DFT results

Compound, Symmetry, System, Theory, Remark, Lowest stable charge [e]
baddeleyite (ZrO2), -, interstitial nitrogen atom (N_i), DD-RSH-CAM, a lower state may be missing; the guest may have taken a host atom's site; a further charge may be stable; this method missed its lab check, -3
4H-SiC, -, interstitial tantalum atom (Ta_i), r2SCAN with HSE06 band edges, a lower state may be missing, -1
2H-MoTe2, -, interstitial aluminum atom (Al_i), r2SCAN+rVV10 with HSE06 band edges, a lower state may be missing; a further charge may be stable, 0.00
beta-Si3N4, "P6_3/m, hexagonal", hafnium dopant on a silicon site (Hf_Si), HSE06, a charge may not be stable; a further charge may be stable; the carriers may be the host's own, -4